DFT results

Crystal & Symmetry & Method & Result \\
\hline
Ba2TiAs2 & Ibam & r2SCAN+rVV10 & arsenic 4p occupation number per atom 4.5; As 4p-band center vs. E_F (occupied states) -3.01 eV \\
AuAsO3 & C2/m, No. 12 & r2SCAN & L* 48; a* value 0.00; b* (CIELAB color) -4; metric chroma C*_ab 4 \\
CaGaO(BO3) & Ccc2, No. 37 & r2SCAN & stiffness matrix element C44 14.5 GPa; stiffness matrix element C55 35.6 GPa; stiffness matrix element C66 29.1 GPa \\
cubic BN & - & r2SCAN & mean Bader atomic volume of boron 1.5 Å^3; mean Bader atomic volume of nitrogen 10.3 Å^3 \\
C5H5ClCuN2O3 & C2/c, No. 15 & r2SCAN+rVV10 & m_h* along b 10 m_e; hole effective mass at 2 degrees from the direction perpendicular to the ab plane 26 m_e \\
C12H14O2S & P-1 & r2SCAN+rVV10 & carbon 2p occupation number per atom 2.9; VBM-referenced center of mass of the occupied C 2p partial DOS -4.81 eV; hydrogen 1s occupation number per atom 0.7; VBM-referenced center of mass of the occupied H 1s partial DOS -5.31 eV; oxygen 2p occupation number per atom 4.5; VBM-referenced center of mass of the occupied O 2p partial DOS -4.07 eV \\
C3H10NI & P21/m, No. 11 & r2SCAN+rVV10 shifted to the HSE06 gap & index of refraction at 589 nm for light polarized 37° from the c-axis 1.72; refractive index n_b at 589 nm 1.72; principal refractive index at 589 nm (50° from a) 1.77 \\
Ga3AlO6 & P-1, No. 2 & r2SCAN shifted to the HSE06 gap & n_∞ 1.82; electronic contribution to the dielectric constant 3.30; n(589 nm) 1.84; birefringence Δn at long wavelengths 0.018; birefringence value (Δn) at λ = 589 nm 0.016; constringence 50 \\